r²SCAN + spin-orbit coupling run on Ru3Al2Si3 [P-1] (remark: The undoped crystal's own electrons and holes change the coefficient by 10 μV/K or more up to 10¹⁸ per cm³ at 300 K, up to 10¹⁹ at 600 K and up to 10²⁰ at 900 K, and the second set's often at heavier doping and lower temperature too. Those values hang on the gap, and on giving electrons and holes the same relaxation time. HSE06 gives these bands a gap of 0.60 eV) finished: relaxation-time-normalized electrical conductivity of the undoped crystal along its most conductive axis at 300 K = 0.083 ×10¹⁸ per Ω m s, relaxation-time-normalized electrical conductivity of the undoped crystal along its most conductive axis at 600 K = 1.4 ×10¹⁸ per Ω m s, relaxation-time-normalized electrical conductivity of the undoped crystal along its most conductive axis at 900 K = 4.2 ×10¹⁸ per Ω m s, undoped electrical conductivity over relaxation time along the second principal axis at 300 K = 0.023 ×10¹⁸ per Ω m s, undoped electrical conductivity over relaxation time along the second principal axis at 600 K = 0.57 ×10¹⁸ per Ω m s, undoped electrical conductivity over relaxation time along the second principal axis at 900 K = 2.4 ×10¹⁸ per Ω m s
r²SCAN + spin-orbit coupling run on rhombohedral PtS2 (platinum(IV) sulfide) [#166] (remark: The undoped crystal's own electrons and holes change the coefficient by 10 μV/K or more up to 10¹⁸ per cm³ at 900 K, and the second set's often at heavier doping and lower temperature too. Those values hang on the gap, and on giving electrons and holes the same relaxation time. r2SCAN usually makes a gap too narrow. HSE06 gives these bands a gap of 1.77 eV) finished: intrinsic electrical conductivity divided by the relaxation time at 600 K = 0.00030 ×10¹⁸ per Ω m s, intrinsic electrical conductivity divided by the relaxation time at 900 K = 0.026 ×10¹⁸ per Ω m s
r²SCAN + spin-orbit coupling run on Cu2HgSiTe2S2 [C2] (remark: The undoped crystal's own electrons and holes change the coefficient by 10 μV/K or more up to 10¹⁸ per cm³ at 600 K and up to 10¹⁹ at 900 K, and the second set's often at heavier doping and lower temperature too. Those values, of which some even have their sign reversed, hang on the gap, and on giving electrons and holes the same relaxation time. r2SCAN usually makes a gap too narrow. HSE06 gives these bands a gap of 0.96 eV) finished: smallest principal value of intrinsic σ/τ at 300 K = 0.00056 ×10¹⁸ per Ω m s, smallest principal value of intrinsic σ/τ at 600 K = 0.058 ×10¹⁸ per Ω m s, smallest principal value of intrinsic σ/τ at 900 K = 0.39 ×10¹⁸ per Ω m s
HSE06 + spin-orbit coupling run on tetragonal Ca4SbAsO [#107] finished: intrinsic electrical conductivity divided by the relaxation time at 900 K = 0.00012 ×10¹⁸ per Ω m s
HSE06 + spin-orbit coupling run on Bi2Se3 [C2/m] finished: smallest principal value of intrinsic σ/τ at 300 K = 2.1e-05 ×10¹⁸ per Ω m s, smallest principal value of intrinsic σ/τ at 600 K = 0.014 ×10¹⁸ per Ω m s, smallest principal value of intrinsic σ/τ at 900 K = 0.16 ×10¹⁸ per Ω m s
HSE06 + spin-orbit coupling run on monoclinic LaAgSnTe3 [#11] finished: intrinsic electrical conductivity divided by the relaxation time at 600 K = 0.00012 ×10¹⁸ per Ω m s, intrinsic electrical conductivity divided by the relaxation time at 900 K = 0.0073 ×10¹⁸ per Ω m s
r²SCAN + spin-orbit coupling run on KMgSb [P4/nmm] finished: σaa/τ at zero doping and T = 900 K = 0.00062 ×10¹⁸ per Ω m s, relaxation-time-normalized electrical conductivity of the undoped crystal parallel to the c axis at 900 K = 7e-05 ×10¹⁸ per Ω m s
r²SCAN + spin-orbit coupling run on monoclinic YSc5N6 [#12] (remark: The undoped crystal's own electrons and holes change the coefficient by 10 μV/K or more up to 10¹⁹ per cm³ at 600 K and up to 10²⁰ at 900 K, and the second set's often at heavier doping and lower temperature too. Those values, of which some even have their sign reversed, hang on the gap, and on giving electrons and holes the same relaxation time. r2SCAN usually makes a gap too narrow. HSE06 gives these bands a gap of 0.94 eV) finished: intrinsic electrical conductivity divided by the relaxation time at 300 K = 0.0021 ×10¹⁸ per Ω m s, intrinsic electrical conductivity divided by the relaxation time at 600 K = 0.23 ×10¹⁸ per Ω m s, intrinsic electrical conductivity divided by the relaxation time at 900 K = 1.4 ×10¹⁸ per Ω m s
r²SCAN + spin-orbit coupling run on tetragonal SmAlGe [#109] (remark: The undoped crystal's own electrons and holes change the coefficient by 10 μV/K or more up to 10²⁰ per cm³ at 300 K, up to 10²⁰ at 600 K and up to 10²¹ at 900 K, and the second set's often at heavier doping and lower temperature too. Those values, of which some even have their sign reversed, hang on the overlap, and on giving electrons and holes the same relaxation time. r2SCAN can close a real gap. In the DFT code and without spin-orbit coupling, HSE06 gives these bands no gap) finished: σaa/τ at zero doping and T = 300 K = 30 ×10¹⁸ per Ω m s, σaa/τ at zero doping and T = 600 K = 44 ×10¹⁸ per Ω m s, σaa/τ at zero doping and T = 900 K = 64 ×10¹⁸ per Ω m s, relaxation-time-normalized electrical conductivity of the undoped crystal parallel to the c axis at 300 K = 14 ×10¹⁸ per Ω m s, relaxation-time-normalized electrical conductivity of the undoped crystal parallel to the c axis at 600 K = 23 ×10¹⁸ per Ω m s, relaxation-time-normalized electrical conductivity of the undoped crystal parallel to the c axis at 900 K = 38 ×10¹⁸ per Ω m s
HSE06 + spin-orbit coupling run on Ag3PO4 [I-42m] finished: intrinsic electrical conductivity divided by the relaxation time at 900 K = 0.00038 ×10¹⁸ per Ω m s
HSE06 + spin-orbit coupling run on orthorhombic TlCuHfSe3 [#63] finished: σaa/τ at zero doping and T = 600 K = 0.00025 ×10¹⁸ per Ω m s, σaa/τ at zero doping and T = 900 K = 0.022 ×10¹⁸ per Ω m s, σbb/τ at zero doping and T = 600 K = 7.5e-06 ×10¹⁸ per Ω m s, σbb/τ at zero doping and T = 900 K = 0.00080 ×10¹⁸ per Ω m s, relaxation-time-normalized electrical conductivity of the undoped crystal parallel to the c axis at 600 K = 5.9e-05 ×10¹⁸ per Ω m s, relaxation-time-normalized electrical conductivity of the undoped crystal parallel to the c axis at 900 K = 0.0051 ×10¹⁸ per Ω m s
r²SCAN + spin-orbit coupling run on monoclinic BaSb2 [#11] (remark: The undoped crystal's own electrons and holes change the coefficient by 10 μV/K or more up to 10²⁰ per cm³ at 300 K, up to 10²⁰ at 600 K and up to 10²⁰ at 900 K, and the second set's often at heavier doping and lower temperature too. Those values, of which some even have their sign reversed, hang on the overlap, and on giving electrons and holes the same relaxation time. r2SCAN can close a real gap) finished: intrinsic electrical conductivity divided by the relaxation time at 300 K = 11 ×10¹⁸ per Ω m s, intrinsic electrical conductivity divided by the relaxation time at 600 K = 15 ×10¹⁸ per Ω m s, intrinsic electrical conductivity divided by the relaxation time at 900 K = 21 ×10¹⁸ per Ω m s
r²SCAN+U + spin-orbit coupling run on hexagonal perovskite barium nickelate finished: intrinsic electrical conductivity divided by the relaxation time at 900 K = 0.00012 ×10¹⁸ per Ω m s
r²SCAN + spin-orbit coupling run on chalcopyrite InGaP2 finished: intrinsic electrical conductivity divided by the relaxation time at 900 K = 0.00032 ×10¹⁸ per Ω m s
HSE06 + spin-orbit coupling run on GaAs [P42/mnm] finished: intrinsic electrical conductivity divided by the relaxation time at 600 K = 2.2e-05 ×10¹⁸ per Ω m s, intrinsic electrical conductivity divided by the relaxation time at 900 K = 0.0025 ×10¹⁸ per Ω m s
HSE06 + spin-orbit coupling run on HgZnSe2 [Cm] finished: intrinsic electrical conductivity divided by the relaxation time at 600 K = 0.00084 ×10¹⁸ per Ω m s, intrinsic electrical conductivity divided by the relaxation time at 900 K = 0.025 ×10¹⁸ per Ω m s
HSE06 + spin-orbit coupling run on monoclinic Cd2Sn2Sb3As [#5] finished: smallest principal value of intrinsic σ/τ at 300 K = 0.17 ×10¹⁸ per Ω m s, smallest principal value of intrinsic σ/τ at 600 K = 0.63 ×10¹⁸ per Ω m s, smallest principal value of intrinsic σ/τ at 900 K = 1.3 ×10¹⁸ per Ω m s
r²SCAN + spin-orbit coupling run on Ca2PtO4 [Cmmm] finished: intrinsic electrical conductivity divided by the relaxation time at 900 K = 0.00030 ×10¹⁸ per Ω m s
HSE06 + spin-orbit coupling run on Cs2Te2 [Pbam] finished: σaa/τ at zero doping and T = 900 K = 0.00012 ×10¹⁸ per Ω m s, σbb/τ at zero doping and T = 900 K = 0.00013 ×10¹⁸ per Ω m s, relaxation-time-normalized electrical conductivity of the undoped crystal parallel to the c axis at 900 K = 0.00023 ×10¹⁸ per Ω m s
r²SCAN + spin-orbit coupling run on half-Heusler zirconium nickel tin [#216] (remark: The undoped crystal's own electrons and holes change the coefficient by 10 μV/K or more up to 10¹⁸ per cm³ at 600 K and up to 10²⁰ at 900 K, and the second set's often at heavier doping and lower temperature too. Those values, of which some even have their sign reversed, hang on the gap, and on giving electrons and holes the same relaxation time. HSE06 gives these bands a gap of 0.58 eV) finished: intrinsic electrical conductivity divided by the relaxation time at 300 K = 4.7e-05 ×10¹⁸ per Ω m s, intrinsic electrical conductivity divided by the relaxation time at 600 K = 0.047 ×10¹⁸ per Ω m s, intrinsic electrical conductivity divided by the relaxation time at 900 K = 0.60 ×10¹⁸ per Ω m s
r²SCAN + spin-orbit coupling run on tetragonal CuN3 (copper(I) azide) [#141] (remark: The undoped crystal's own electrons and holes change the coefficient by 10 μV/K or more up to 10¹⁸ per cm³ at 900 K, and the second set's often at heavier doping and lower temperature too. Those values hang on the gap, and on giving electrons and holes the same relaxation time. r2SCAN usually makes a gap too narrow. HSE06 gives these bands a gap of 2.03 eV) finished: σaa/τ at zero doping and T = 600 K = 9.2e-05 ×10¹⁸ per Ω m s, σaa/τ at zero doping and T = 900 K = 0.0064 ×10¹⁸ per Ω m s, relaxation-time-normalized electrical conductivity of the undoped crystal parallel to the c axis at 600 K = 0.00026 ×10¹⁸ per Ω m s, relaxation-time-normalized electrical conductivity of the undoped crystal parallel to the c axis at 900 K = 0.019 ×10¹⁸ per Ω m s
HSE06 + spin-orbit coupling run on orthorhombic ThSe2 (thorium diselenide) [#62] finished: σaa/τ at zero doping and T = 600 K = 0.00014 ×10¹⁸ per Ω m s, σaa/τ at zero doping and T = 900 K = 0.0085 ×10¹⁸ per Ω m s, σbb/τ at zero doping and T = 600 K = 0.00014 ×10¹⁸ per Ω m s, σbb/τ at zero doping and T = 900 K = 0.0078 ×10¹⁸ per Ω m s, relaxation-time-normalized electrical conductivity of the undoped crystal parallel to the c axis at 600 K = 0.00018 ×10¹⁸ per Ω m s, relaxation-time-normalized electrical conductivity of the undoped crystal parallel to the c axis at 900 K = 0.0096 ×10¹⁸ per Ω m s
HSE06 + spin-orbit coupling run on CrP2 [C2/m] finished: smallest principal value of intrinsic σ/τ at 300 K = 49 ×10¹⁸ per Ω m s, smallest principal value of intrinsic σ/τ at 600 K = 49 ×10¹⁸ per Ω m s, smallest principal value of intrinsic σ/τ at 900 K = 50 ×10¹⁸ per Ω m s
HSE06 + spin-orbit coupling run on orthorhombic BaPtS2 [#63] finished: intrinsic electrical conductivity divided by the relaxation time at 600 K = 0.0014 ×10¹⁸ per Ω m s, intrinsic electrical conductivity divided by the relaxation time at 900 K = 0.051 ×10¹⁸ per Ω m s